Fe11WGd in Imm2, #44 by PBE+U => unit cell dimension a 4.689 Å, unit-cell edge length b 8.465 Å, cell parameter along the c axis 8.557 Å
NiPtGeSi in Pm, #6, +1.5% (001) biaxial strain by PBE => unit cell dimension a 5.561 Å, unit-cell edge length b 3.605 Å, cell parameter along the c axis 5.906 Å, ρ 9.944 g/cm^3, nearest-neighbor distance averaged over all atoms 2.390 Å, shortest Pt nearest-neighbour distance 2.449 Å
Cr3TiO6 in R3, #146 by PBE => unit cell dimension a 4.981 Å, cell parameter along the c axis 13.94 Å, ρ 4.988 g/cm^3, nearest-neighbor distance averaged over all atoms 1.973 Å, shortest O nearest-neighbour distance 1.962 Å, largest O–ligand distance in the first coordination shell 2.083 Å
Sn3S2Se4 in R3, #146, at 1.5 GPa by PBE+D3(BJ) => unit cell dimension a 6.514 Å, cell parameter along the c axis 17.29 Å, ρ 5.772 g/cm^3, nearest-neighbor distance averaged over all atoms 2.644 Å, shortest S nearest-neighbour distance 2.601 Å, largest S–ligand distance in the first coordination shell 2.605 Å
ZnNi4O5 in Immm, #71, +1% (001) biaxial strain by PBE => unit cell dimension a 3.039 Å, unit-cell edge length b 4.281 Å, cell parameter along the c axis 14.86 Å, ρ 6.530 g/cm^3, nearest-neighbor distance averaged over all atoms 2.103 Å, shortest Ni nearest-neighbour distance 2.093 Å
ordered NbAs0.5P1.5 in Cm, #8 by PBE => unit cell dimension a 9.008 Å, unit-cell edge length b 3.309 Å, cell parameter along the c axis 7.661 Å, ρ 5.858 g/cm^3, nearest-neighbor distance averaged over all atoms 2.516 Å, conventional unit cell angle β 118.6 °
RhRu2 in Cmcm, #63, -3% (100) biaxial strain by r²SCAN => unit cell dimension a 8.316 Å, unit-cell edge length b 4.547 Å, cell parameter along the c axis 4.158 Å, ρ 12.88 g/cm^3, nearest-neighbor distance averaged over all atoms 2.586 Å, shortest Rh nearest-neighbour distance 2.593 Å
CrVRbO6 in Imma, #74 by LDA => unit cell dimension a 6.788 Å, unit-cell edge length b 6.876 Å, cell parameter along the c axis 9.677 Å, ρ 4.182 g/cm^3, nearest-neighbor distance averaged over all atoms 1.924 Å, shortest O nearest-neighbour distance 1.778 Å